{"formula": "monoclinic F8Ga4H3O4Rb", "sg": "#8", "xc": "derived from HSE06, and from the study of self-trapping (r2SCAN, with the carrier's self-interaction removed), with any spin-orbit correction", "calculated energy gap, corrected for any spin-orbit coupling, minus the depth of the self-trapped hole (STH) state measured from the VBM [eV]": 1.53}
{"formula": "orthorhombic F3H2NZn2", "sg": "#31", "xc": "derived from HSE06, and from the study of self-trapping (r2SCAN, with the carrier's self-interaction removed), with any spin-orbit correction", "calculated energy gap, corrected for any spin-orbit coupling, minus the depth of the self-trapped hole (STH) state measured from the VBM [eV]": 2.82}
{"formula": "monoclinic CsFO3Te", "sg": "#14", "xc": "derived from HSE06, and from the study of self-trapping (r2SCAN+rVV10, with the carrier's self-interaction removed), with any spin-orbit correction", "calculated energy gap, corrected for any spin-orbit coupling, minus the depth of the self-trapped hole (STH) state measured from the VBM [eV]": 1.88}
{"formula": "rhombohedral K3H(CO3)", "sg": "#167", "xc": "derived from HSE06, and from the study of self-trapping (r2SCAN+rVV10, with the carrier's self-interaction removed), with any spin-orbit correction", "calculated energy gap, corrected for any spin-orbit coupling, minus the depth of the self-trapped hole (STH) state measured from the VBM [eV]": 4.56}
{"formula": "monoclinic Cs2F4O3W", "sg": "#9", "xc": "derived from HSE06, and from the study of self-trapping (r2SCAN+rVV10, with the carrier's self-interaction removed), with any spin-orbit correction", "calculated energy gap, corrected for any spin-orbit coupling, minus the depth of the self-trapped hole (STH) state measured from the VBM [eV]": 2.07}
{"formula": "orthorhombic AlNaO2", "sg": "#33", "xc": "derived from HSE06, and from the study of self-trapping (r2SCAN, with the carrier's self-interaction removed), with any spin-orbit correction", "calculated energy gap, corrected for any spin-orbit coupling, minus the depth of the self-trapped hole (STH) state measured from the VBM [eV]": 3.72}
{"formula": "triclinic C18CuK4N18O18Rb13", "sg": "#1", "xc": "derived from HSE06, and from the study of self-trapping (r2SCAN, with the carrier's self-interaction removed), with any spin-orbit correction", "calculated energy gap, corrected for any spin-orbit coupling, minus the depth of the self-trapped hole (STH) state measured from the VBM [eV]": 1.94}
{"formula": "tetragonal BaCN2", "xc": "derived from HSE06, and from the study of self-trapping (r2SCAN, with the carrier's self-interaction removed), with any spin-orbit correction", "calculated energy gap, corrected for any spin-orbit coupling, minus the depth of the self-trapped hole (STH) state measured from the VBM [eV]": 2.96}